When the reaction Ta(N(CH3)2)5(g) + 2 SiH3CH3(g) → TaSi2(s) + 5 HCN(g) + 9/2 H2(g) + 7 CH4(g) is calculated with r2SCAN+rVV10//rev-vdW-DF2 (remark: this method missed its lab check, putting depositions too far uphill), the electronic energy change of the reaction, ΔE is 5.96 eV, the reaction free energy at 200 °C with each gas at 1 bar is -4.23 eV, the reaction free energy at 300 °C with each gas at 1 bar is -6.08 eV and the reaction free energy at 400 °C with each gas at 1 bar is -7.93 eV.
We ran binary-encounter-Bethe (BEB) theory on Hartree-Fock orbitals with an ωB97M-V threshold on gaseous W(CO)2(N2) (name: dicarbonyl(dinitrogen)tungsten) (remark: not checked against measurements; Hartree-Fock's electronic state may differ from DFT's) and found that its total electron impact ionisation cross-section at 8 eV is 0.133 Å², its total electron impact ionisation cross-section at 10 eV is 1.33 Å², its total electron impact ionisation cross-section at 12 eV is 2.46 Å², its total electron impact ionisation cross-section at 15 eV is 3.81 Å², its total electron impact ionisation cross-section at 20 eV is 6.29 Å² and its total electron impact ionisation cross-section at 30 eV is 10.4 Å².